According to DFT-HSE06, trigonal GeAs<sub>4</sub>Te<sub>7</sub> in P-3m1, #164 has a calculated least direct gap of 0.61 eV and a calculated band gap with spin-orbit coupling of 0.27 eV.